wurtzite GaN (P63mc), Na on Ga's site, charge +1, spin 3/2, about C3v symmetry, nucleus: Ga with 4 N at 1.94 to 1.95 Å, 3.45 Å from the atom with the most spin, mean of 3 alike
functional: PBEsol on HSE06 geometries
remark: the sign means little, as η is near 1
⁶⁹Ga quadrupole coupling constant: 2.04 MHz

InGaZnO4 (P2/m), indium–oxygen divacancy (V_In–V_O), Ga and Zn ordered in rows, charge 0, spin 1/2, on the In site with 6 O at a mean 2.19 Å and the O site with 3 In and 1 Zn at a mean 2.12 Å, about Cs symmetry, nucleus: Ga with 5 O at 1.87 to 2.17 Å, 4.81 Å from the atom with the most spin, mean of 2 alike
functional: DD-PBE0 on HSE06 geometries
⁶⁹Ga quadrupole coupling constant: 8.63 MHz
N↑ − N↓ in the atom's Voronoi cell: 0.000 electrons

monoclinic Ga2O3, Ge–vacancy complex (Ge_Ga–V_Ga), charge -1, spin 1/2, on the Ga site with 4 O at a mean 1.84 Å and the Ga site with 4 O at a mean 1.84 Å, about Cs symmetry, nucleus: Ga with 4 O at 1.84 Å, 4.23 Å from the atom with the most spin
functional: HSE06 hybrid DFT
remark: this charge is never the stable one
⁶⁹Ga quadrupole coupling constant: 18.0 MHz
EFG asymmetry (V_xx − V_yy)/V_zz: 0.82
N↑ − N↓ in the atom's Voronoi cell: 0.004 electrons
integrated s spin density inside the atomic PAW sphere: 0.001 electrons
spin-up minus spin-down p occupation in the atom's PAW sphere: 0.004 electrons
integrated d spin density inside the atomic PAW sphere: 0.002 electrons

ordered Hf0.5Zr0.5O2 (Pc), Ga replacing Hf, polar orthorhombic phase, Hf and Zr in alternate (001) planes, charge -2, spin 1/2, about C1 symmetry, nucleus: Ga with 3 O at 1.96 to 2.12 Å, part of the defect and with the most spin
functional: DD-PBE0 on HSE06 geometries
remark: this charge is never the stable one
⁶⁹Ga quadrupole coupling constant: 18.3 MHz
N↑ − N↓ in the atom's Voronoi cell: 0.485 electrons

alpha-quartz SiO2 (P3221), Ga on Si's site next to interstitial H, charge +1, spin 1/2, about C1 symmetry, nucleus: Ga with 4 O at 1.74 to 1.92 Å, part of the defect, 1.91 Å from the atom with the most spin
functional: DD-PBE0 on HSE06 geometries
remark: HSE06, which gave the structure, may spread the hole too far
⁶⁹Ga quadrupole coupling constant: -60.3 MHz
N↑ − N↓ in the atom's Voronoi cell: -0.006 electrons